{"formula": "orthorhombic YbFe₂Al₁₀", "sg": "#63", "xc": "r2SCAN meta-GGA", "energy of formation [eV per atom]": -0.3}